- LuBiV2O8 (I-4, No. 82): DFT-PBEsol mass density 7.131 g/cm^3, mean nearest-neighbour (NN) spacing 1.833 angstrom, unit-cell parameter a 5.037 angstrom, cell length c 11.27 angstrom, mean separation ⟨d⟩ between bismuth and its 8 closest neighbors 2.419 angstrom, mean separation ⟨d⟩ between lutetium and its 8 closest neighbors 2.333 angstrom
- Cd4Se2STe (Pmm2): DFT-PBE mass density 5.259 g/cm^3, mean nearest-neighbour (NN) spacing 2.653 angstrom, unit-cell parameter a 4.412 angstrom, b-axis lattice constant 8.844 angstrom, cell length c 6.210 angstrom, mean separation ⟨d⟩ between sulfur and its 4 closest neighbors 2.594 angstrom
- In (I4/mmm): DFT-PBEsol mass density 7.450 g/cm^3, mean nearest-neighbour (NN) spacing 3.281 angstrom; vs experiment: density 7.29 g/cm³ (distorted cubic close-packed, 298 K)
- Nb6Fe7 (R-3m, No. 166): DFT-PBEsol mass density 8.979 g/cm^3, mean nearest-neighbour (NN) spacing 2.530 angstrom, unit-cell parameter a 4.804 angstrom, cell length c 26.32 angstrom, mean separation ⟨d⟩ between niobium and its 14 closest neighbors 2.842 angstrom
- InAl4GaAs6 (P3m1, No. 156): DFT-PBEsol mass density 4.331 g/cm^3, mean nearest-neighbour (NN) spacing 2.474 angstrom, unit-cell parameter a 4.051 angstrom, mean separation ⟨d⟩ between gallium and its 4 closest neighbors 2.473 angstrom, mean separation ⟨d⟩ between aluminum and its 4 closest neighbors 2.471 angstrom
- SnSiGeO6 (P1): DFT-r2SCAN mass density 4.053 g/cm^3, mean nearest-neighbour (NN) spacing 1.698 angstrom, unit-cell parameter a 4.878 angstrom, b-axis lattice constant 5.185 angstrom, cell length c 5.756 angstrom, mean separation ⟨d⟩ between silicon and its 4 closest neighbors 1.628 angstrom
- ordered Al0.5In0.5P0.25As0.75 (Amm2, No. 38): DFT-PBEsol mass density 4.533 g/cm^3, mean nearest-neighbour (NN) spacing 2.472 angstrom, unit-cell parameter a 4.114 angstrom, b-axis lattice constant 8.251 angstrom, cell length c 11.64 angstrom, mean separation ⟨d⟩ between indium and its 4 closest neighbors 2.595 angstrom
- PbCd5Se2S3Te (Cm, No. 8): DFT-PBEsol mass density 5.525 g/cm^3, mean nearest-neighbour (NN) spacing 2.597 angstrom, unit-cell parameter a 14.63 angstrom, b-axis lattice constant 4.290 angstrom, cell length c 12.25 angstrom, angle between the a and c axes of the conventional cell 115.9 °
- Li3Sc (Immm): DFT-PBEsol mass density 1.351 g/cm^3, mean nearest-neighbour (NN) spacing 2.838 angstrom, unit-cell parameter a 3.141 angstrom, b-axis lattice constant 5.174 angstrom, cell length c 9.948 angstrom, mean separation ⟨d⟩ between scandium and its 12 closest neighbors 3.145 angstrom
- Si4Ge3C (P-43m, No. 215): DFT-PBEsol mass density 3.931 g/cm^3, mean nearest-neighbour (NN) spacing 2.148 angstrom, unit-cell parameter a 5.249 angstrom, mean separation ⟨d⟩ between germanium and its 4 closest neighbors 2.372 angstrom, mean separation ⟨d⟩ between carbon and its 4 closest neighbors 2.013 angstrom
- Ca6SiGeO2 (Imm2): DFT-PBEsol mass density 3.034 g/cm^3, mean nearest-neighbour (NN) spacing 2.487 angstrom, mean separation ⟨d⟩ between silicon and its 12 closest neighbors 3.309 angstrom, mean separation ⟨d⟩ between germanium and its 12 closest neighbors 3.309 angstrom
- GaInO3 (R-3, No. 148): DFT-PBE mass density 6.642 g/cm^3, mean nearest-neighbour (NN) spacing 2.013 angstrom, unit-cell parameter a 5.305 angstrom, cell length c 14.31 angstrom, mean separation ⟨d⟩ between indium and its 6 closest neighbors 2.220 angstrom
- InGa2Al4PAs6 (Cm, No. 8): DFT-PBE mass density 4.172 g/cm^3, mean nearest-neighbour (NN) spacing 2.468 angstrom, unit-cell parameter a 13.52 angstrom, b-axis lattice constant 4.074 angstrom, cell length c 12.24 angstrom, angle between the a and c axes of the conventional cell 95.70 °
- ordered CrTa0.5Nb0.5O4 (Imm2, No. 44): DFT-PBEsol mass density 6.534 g/cm^3, mean nearest-neighbour (NN) spacing 1.935 angstrom, unit-cell parameter a 6.568 angstrom, b-axis lattice constant 6.577 angstrom, cell length c 5.952 angstrom, mean separation ⟨d⟩ between tantalum and its 6 closest neighbors 1.987 angstrom
- ordered Al0.5In0.5Sb (P-4m2, No. 115): DFT-PBE mass density 4.825 g/cm^3, mean nearest-neighbour (NN) spacing 2.751 angstrom, mean separation ⟨d⟩ between aluminum and its 4 closest neighbors 2.719 angstrom, mean separation ⟨d⟩ between indium and its 4 closest neighbors 2.848 angstrom
- MgPtMnO4 (Imma, No. 74): DFT-PBEsol mass density 6.960 g/cm^3, mean nearest-neighbour (NN) spacing 1.958 angstrom, unit-cell parameter a 5.714 angstrom, b-axis lattice constant 6.022 angstrom, cell length c 9.384 angstrom, mean separation ⟨d⟩ between manganese and its 6 closest neighbors 2.054 angstrom